Computed values

clean Cu(110) surface, reaction Hf(NMe2)4 → C8H23HfN4* + H* (by C-H scission; Hf(NMe2)4 = tetrakis(dimethylamido)hafnium) at a full inhibitor layer of butanethiol (bound by BuSH → C4H9S* + ½ H2; 5.6 per nm²), less one molecule per cell,, surface cell area 1.08 nm²; r2SCAN+rVV10 (remark: the inhibitors move aside, over an unknown barrier); q_Bader of the reacting Cu atom at the transition state: 0.12 e; q_Bader of the reacting C atom at the transition state: 0.53 e; q_Bader of the reacting H atom at the transition state: -0.25 e